Simulation summary

Formula & Symmetry & Case & Method & Remark & Result \\
\hline
initially bare amorphous InGaZnO4, after adsorbing 1.7 HCl per nm² & - & 1.16 nm² cell & r2SCAN+rVV10 & a rebuilt layer, which a real surface needn't reach; one patch of a glass that a learned potential made & shift of the vacuum level from the unmodified surface, relative to the potential deep in the slab 0.21 eV \\
alpha-quartz silica & P3221 & defect pair of a Mg atom occupying a Si lattice site and a Sn atom occupying a Si lattice site, total spin moment of 2 μB in the +2 charge state and 1 μB in the +1 charge state, with a metastable structure in the +1 charge state & HSE06 & it has rearranged away from the named sites; the same atoms are lower as another defect & ε(2+/+) − Ev 0.40 eV; Ec − ε(2+/+) 7.42 eV \\
amorphous 1:1:4 indium-gallium-zinc oxide & - & O atom (neighbours Zn at 1.97 Å (which has 4 O), Zn at 1.99 Å (4 O), Zn at 2.01 Å (4 O), Zn at 2.03 Å (4 O)), pristine structure from quench run 3 & r2SCAN ΔSCF & not checked against measurements; a learned potential made the glass & oxygen 1s core-level binding energy minus its mean value in the film without defects -0.48 eV \\
cubic iridium (Ir) & Fm-3m & pair of substitutional aluminum atoms on the Ir sublattice, separated by 3.83 Å, their lattice sites by 3.85 Å, 4 host atoms adjacent to both, 108-site supercell & PBEsol on rescaled r2SCAN geometries & the same calculation in r2SCAN missed its lab check on indium's pairs in Cu and Ag & binding energy (positive for attraction) -0.119 eV \\
pristine Cu(111) & - & C atom (bonded to 2 H and 2 C; one of 2 alike) of intact adsorbed BuNH2, surface coverage 1.14 nm⁻² & r2SCAN ΔSCF on r2SCAN+rVV10 geometries & not checked against measurements; the hole is probably overscreened in this small cell & core-level C 1s binding-energy shift (relative to C bonded to 2 H and 2 C in gaseous BuNH2, 1.52 and 1.52 Å from its heavy neighbours, after adding the adsorbate-free surface's work function) -0.62 eV; final-state (screening) part of the C 1s shift (relative to C bonded to 2 H and 2 C in gaseous BuNH2, 1.52 and 1.52 Å from its heavy neighbours, after adding the adsorbate-free surface's work function) -1.77 eV \\
β-Si3N4(0001) surface without terminating groups & - & etch step *Si + *NH2 + HF(g) → *Si-F + NH3(g) (HF turning NH2 into NH3; once the site has reacted with 2 HF), 1.50 nm² supercell & RPBE//r2SCAN+rVV10 & not checked against measurements; other bonds change too; the surface is metastable, as it has a lower form & energy of the separated products relative to the separated reactants -0.61 eV \\
dissociation step *HCOOH → *HCO + *OH on the (110) facet of Mo & - & - & harmonic transition-state theory on r2SCAN+rVV10//rev-vdW-DF2 & the same calculation in rev-vdW-DF2 missed its lab check on barriers & log10(k1/s⁻¹), forward step, T = 200 °C 10.7; log10(k1/s⁻¹), forward step, T = 300 °C 11.2; log10(k1/s⁻¹), forward step, T = 400 °C 11.5; log10(k_rev/s⁻¹) at 300 °C, per site at unit coverages -4.0; log10 of the reactive uptake coefficient per gas-surface collision at T = 300 °C 0.0 \\
gas-phase reaction Al(CH3CH(CH3)O)(CH3)2 + SiCl(OSiH3)3 → Al(CH3)2Cl + Si(OSiH3)3(OCH(CH3)2) & - & second reactant: a molecular model of a chloride; surface modeled: silica & ωB97X-D3(BJ) & - & length of the newly formed Al–Cl bond in the first product 2.11 Å; MBO(Al–Cl) for the new bond in the first product 1.14; q_Hirshfeld(Al) in product 1 0.58 e; Si-O bond length in the second product (bond formed by the reaction) 1.62 Å; Si-O Mayer BO (bond formed, product 2) 1.22; Hirshfeld (stockholder) charge on the reaction-centre Si of the second product 0.60 e \\